DFT results

Crystal	Case	Method	Remark	Mean bond length of N bound to 5 cations (at the surface) [Å]	Mean Bader charge of N bound to 5 cations (at the surface) [e]	Mean bond length of NH2 bound to 1 cation (at the surface) [Å]	Mean Bader charge of NH2 bound to 1 cation (at the surface) [e]	Mean bond length of NH3 bound to 1 cation (at the surface) [Å]	Mean Bader charge of NH3 bound to 1 cation (at the surface) [e]
free-standing rock-salt (Fm-3m) GaN(100) slab with 8 cation layers	2×2 supercell, 3 H2O adsorbed on each surface per 36 Å² cell	r2SCAN+rVV10	not checked against measurements; it may have no barrier to the lower form; only metastable	2.05	-1.67	1.92	-0.56	2.04	0.13